Computed values

When full-Heusler Co2ZrGa (Fm-3m) is calculated with DFT (r2SCAN), the K_0 is 172 GPa.
We ran SCAN on CoPt3Ge2Si2 (Pm) and found that its density of states within about 0.2 eV of the Fermi energy is 0.272 states/eV per atom.
When MgCoO2 (R-3m) is calculated with PET-OMat-S (machine-learned potential), the C44 is 95.40 GPa, the ν_H is 0.214, the longitudinal sound velocity v_l (polycrystalline) is 7.542 km s⁻¹, the S-wave velocity of the polycrystalline material is 4.551 km s⁻¹ and the Debye temperature derived from elastic moduli is 702.8 K.
We ran LDA+U on H4MnO2BrCl (Cm) (uniaxial [010] strain of +1.5%) and found that its largest local spin magnetic moment μ_spin is 4.502 μB.